DFT results

Within RPBE-D3//r2SCAN+rVV10, Hf(NEtMe)4 adsorbed on bare monoclinic ZrO2(-111) (molecularly adsorbed at 0.75 per nm²) (remark: not checked against measurements) is found to have a binding energy to the surface (negative if bound) of -2.93 eV.
HfCl$_{4}$ adsorbed on β-Si$_{3}$N$_{4}$(0001) bearing 6.0 Si–H bonds and 6.0 NH groups per nm² (molecularly adsorbed at 0.67 per nm²) was studied in RPA@PBEsol//r2SCAN+rVV10 (remark: not checked against measurements), where its binding energy to the surface (negative if bound) equals -0.49 eV.
MeNH2 adsorbed on amorphous Al2O3 with 7.2 OH per nm² (molecularly adsorbed at 0.90 per nm²) was studied in RPA@PBEsol//r2SCAN+rVV10 (remark: not checked against measurements; one small patch, and a learned potential made the glass; the surface is metastable, as it has a lower form), where its binding energy to the surface (negative if bound) equals -1.29 eV.
Within vdW-DF2, SiCl$_{4}$ on NH-terminated TiN(111), with 1 ML NH in the next-layer N sites (molecularly adsorbed at 1.08 per nm²) (remark: not checked against measurements; an idealized termination) is found to have a binding energy to the surface (negative if bound) of -0.40 eV.
EtOH adsorbed on dried amorphous SiO2, with strained, exposed Si and 1.4 free OH per nm² (molecularly adsorbed at 0.69 per nm²) was studied in CCSD(T)-corrected RPA+rSE//r2SCAN+rVV10 (remark: this method missed its lab check; one small patch, and a learned potential made the glass; the surface is metastable, as it has a lower form), where its binding energy to the surface (negative if bound) equals -1.41 eV.
Within RPA+rSE@PBEsol//r2SCAN+rVV10, RuO$_{4}$ on hydroxylated monoclinic HfO$_{2}$($\bar{1}$11) with 2.3 terminal and 2.3 bridging OH per nm² (molecularly adsorbed at 0.76 per nm²) (remark: not checked against measurements) is found to have a binding energy to the surface (negative if bound) of -1.67 eV.
Within HSE06-D3//r2SCAN+rVV10, Zr(NEtMe)4 adsorbed on Si0.5Ge0.5(100)-(2×1), with one Cl on each dimer atom (molecularly adsorbed at 0.41 per nm²) (remark: not checked against measurements; the gap nearly closes, so it's sensitive to the cell and method; one random arrangement of the alloy) is found to have a binding energy to the surface (negative if bound) of -0.74 eV.
Within RPBE-D3//r2SCAN+rVV10, N$_{2}$O on fluorinated cubic bixbyite In$_{2}$O$_{3}$(111) at 10.1 F nm⁻² (molecularly adsorbed at 0.56 per nm²) (remark: not checked against measurements; one of several forms of this termination) is found to have a binding energy to the surface (negative if bound) of -0.24 eV.